Simulation summary

We ran r2SCAN+rVV10//rev-vdW-DF2 on Al(C2H5)(CH3O) adsorbed on Al-terminated Al3Ta(110) (remark: the same calculation in rev-vdW-DF2 missed its lab check) and found that its formation energy (against Al(s), CH4(g), H2O(g) and H2(g)) is 0.41 eV. We ran rev-vdW-DF2 on CH2CC adsorbed on Co(0001) (remark: this method missed its lab check) and found that its formation energy (against CH4(g) and H2(g)) is 3.59 eV. We ran r2SCAN+rVV10//rev-vdW-DF2 on Zn(C2H5) adsorbed on Cu(111) (remark: the same calculation in rev-vdW-DF2 missed its lab check) and found that its formation energy (against Zn(s), CH4(g) and H2(g)) is 1.17 eV. We ran r2SCAN+rVV10//rev-vdW-DF2 on SiCl adsorbed on Ru(0001) precovered with 15.7 Si per nm² (1.02 nm² cell) (remark: the same calculation in rev-vdW-DF2 missed its lab check on clean surfaces; the layer is metastable) and found that its formation energy (against SiH4(g), HCl(g) and H2(g)) is -2.15 eV and its change in adsorption energy from the clean surface (positive if weaker) is 0.66 eV. When the CHC/TiSi(210) adsorption system (Si-terminated surface, crystal axes chosen so that b < c < a) is calculated with r2SCAN+rVV10//rev-vdW-DF2 (remark: the same calculation in rev-vdW-DF2 missed its lab check), the formation energy (against CH4(g) and H2(g)) is 3.11 eV. We ran r2SCAN+rVV10//rev-vdW-DF2 on Al(Me-amd) adsorbed on Al/Sc-terminated Al3Sc(111) (Me-amd: N,N'-dimethylacetamidinate) (remark: the same calculation in rev-vdW-DF2 missed its lab check) and found that its formation energy (against Al(s), CH4(g), NH3(g) and H2(g)) is 3.32 eV. We ran DFT-HSE06 on interstitial O in amorphous In-Ga-Zn oxide (In:Ga:Zn = 2:1:1) (at a site where it rests at charge 0 as a peroxide ion, with O bonded to Ga at 1.87 Å, In at 2.22 Å, and O bonded to Zn at 2.12 Å, In at 2.13 Å, In at 2.50 Å, Fermi level at the conduction band minimum, against ½O2) (remark: a learned potential made the glass; not checked against measurements, and a related check on crystals missed; a single hole may be bound too weakly; one site in one model; includes a lasting rearrangement of the glass) and found that its formation energy (charge -1) is 0.61 eV. When oxygen vacancy in amorphous InGaZnO₄ (mean over sites, Fermi level at the conduction band minimum, against ½O2) is calculated with HISS (remark: a learned potential made the glass; not checked against measurements; some of its traps are shallow in r2SCAN, and may ionise in a larger cell), the formation energy (charge 0) is 3.94 eV. We ran r2SCAN+rVV10//rev-vdW-DF2 on CHCHCHCHCHCHCHC on Al-terminated θ-CuAl₂(001) (remark: the same calculation in rev-vdW-DF2 missed its lab check) and found that its formation energy (against CH4(g) and H2(g)) is 9.66 eV. We ran HISS on an interstitial N2 molecule in amorphous In-Ga-Zn oxide (In:Ga:Zn = 1:3:2) (at a site beside a void where it rests at charge 0 as an N2 molecule, with N bonded to no metal, and N bonded to no metal, Fermi level at the conduction band minimum, against N2 gas) (remark: a learned potential made the glass; not checked against measurements; without dispersion; one site in one model) and found that its formation energy (charge 0) is 1.08 eV. We ran DD-PBE0 on oxygen interstitial (O_i) in amorphous In-Ga oxide with In:Ga = 3:1 (at a site where it rests at charge 0 as a peroxide ion, with O bonded to In at 2.11 Å, In at 2.13 Å, and O bonded to In at 2.12 Å, Ga at 2.14 Å, Fermi level at the conduction band minimum, against ½O2) (remark: a learned potential made the glass; not checked against measurements, and a related check on crystals missed; one site in one model; includes a lasting rearrangement of the glass) and found that its formation energy (charge 0) is 1.12 eV. We ran HSE06 (relaxed in HSE06) on the Cl_O defect in a-Ga-Zn-O (Ga/Zn = 1/1) (at an O site originally bonded to Ga at 1.92 Å, Ga at 1.96 Å, Zn at 2.00 Å, Zn at 2.21 Å, Fermi level at the conduction band minimum, against ½Cl2 and ½O2) (remark: a learned potential made the glass; not checked against measurements; one site in one model; the ion has left its site, so it's more like an interstitial near a neutral vacancy; includes a lasting rearrangement of the glass) and found that its formation energy (charge -1) is 2.33 eV. When SiHOC(CH3)(CHC(CH3)(O)) adsorbed on Mo(110) is calculated with r2SCAN+rVV10//rev-vdW-DF2 (remark: the same calculation in rev-vdW-DF2 missed its lab check), the formation energy (against CH4(g), H2O(g), SiH4(g) and H2(g)) is 1.87 eV. When CHCHCH* on the Ni-terminated δ-Ni₂Si(100) surface (axes b < a < c) is calculated with r2SCAN+rVV10//rev-vdW-DF2 (remark: the same calculation in rev-vdW-DF2 missed its lab check), the formation energy (against CH4(g) and H2(g)) is 3.37 eV. We ran rev-vdW-DF2 on Rh(hfac) adsorbed on Rh(111) (hfac: hexafluoroacetylacetonate) (remark: this method missed its lab check) and found that its formation energy (against Rh(s), H2O(g), CH4(g), HF(g) and H2(g)) is 9.75 eV. When SiH2SiH2 adsorbed on Co/Si-terminated CoSi2(110) is calculated with RPBE//rev-vdW-DF2 (remark: the same calculation in rev-vdW-DF2 missed its lab check), the formation energy (against SiH4(g) and H2(g)) is -1.14 eV. We ran HSE06 (relaxed in HSE06) on O_i defect in amorphous In-Ga-Zn oxide, cation ratio In:Ga:Zn = 2:3:1 (at a site where it rests at charge 0 as a peroxide ion, with O bonded to Ga at 1.93 Å, Ga at 1.96 Å, and O bonded to Ga at 2.00 Å, Ga at 2.07 Å, Fermi level at the conduction band minimum, against ½O2) (remark: a learned potential made the glass; not checked against measurements, and a related check on crystals missed; one site in one model; includes a lasting rearrangement of the glass) and found that its formation energy (charge -1) is 0.68 eV and its formation energy (charge -2) is -0.75 eV. We ran DD-PBE0 on O_i defect in amorphous In-Ga-Zn oxide, cation ratio In:Ga:Zn = 1:1:2 (at a site where it rests at charge 0 as a peroxide ion, with O bonded to Ga at 2.13 Å, Zn at 2.16 Å, In at 2.22 Å, and O bonded to Ga at 1.91 Å, Zn at 2.10 Å, Zn at 2.11 Å, Fermi level at the conduction band minimum, against ½O2) (remark: a learned potential made the glass; not checked against measurements, and a related check on crystals missed; one site in one model) and found that its formation energy (charge 0) is 1.21 eV. We ran optB88-vdW//rev-vdW-DF2 on Ta(HBr)(NH) adsorbed on (10-11)-oriented ε-TaN terminated by nitrogen atoms (remark: the same calculation in rev-vdW-DF2 missed its lab check) and found that its formation energy (against Ta(s), HBr(g), NH3(g) and H2(g)) is -1.37 eV. We ran HISS on Ga_Hf defect near the interface between amorphous HfO₂ and the amorphous InGaZn₄O₇ beneath it (6.1 Å into the amorphous HfO2 from interface 1, at a site bonded to 7 O, Fermi level at the VBM of amorphous InGaZn4O7, against α-Ga and hcp Hf) (remark: one site in one model; includes a wider rearrangement of the stack; a hybrid's energy for a metal is a doubtful reference; not checked against measurements) and found that its formation energy (charge +1) is 4.90 eV. We ran HISS on an interstitial N2 molecule in amorphous In-Ga-Zn oxide (In:Ga:Zn = 2:1:2) (at a site beside a void where it rests at charge 0 as an N2 molecule, with N bonded to Zn at 2.34 Å, and N bonded to no metal, Fermi level at the conduction band minimum, against N2 gas) (remark: a learned potential made the glass; not checked against measurements; without dispersion; one site in one model) and found that its formation energy (charge 0) is 1.51 eV. We ran rev-vdW-DF2 on SiClI adsorbed on Si-terminated MnP-type RhSi(011) (axes b < a < c) (remark: this method missed its lab check) and found that its formation energy (against HCl(g), SiH4(g), HI(g) and H2(g)) is -3.06 eV. We ran DFT-r2SCAN on an N vacancy near the interface of Al2O3 on GaN(0001) (1.5 Å into the GaN from interface 1, the Ga face, (0001), of GaN against Al2O3, at a site bonded to 4 Ga, Fermi level at the VBM of GaN, against N2 molecules) (remark: one site in one model; the defect moves or rebonds away from this site; includes a wider rearrangement of the stack; not converged with the cell's size; not checked against measurements) and found that its formation energy (charge +3) is -0.85 eV. When oxygen vacancy near the a-Al₂O₃/a-SiO₂ interface (4.5 Å into the amorphous SiO2 from interface 2, at a site bonded to 2 Si, Fermi level at the VBM of amorphous Al2O3, against O2 molecules) is calculated with HISS (remark: one site in one model; not converged with the cell's size; not checked against measurements), the formation energy (charge +2) is -1.36 eV.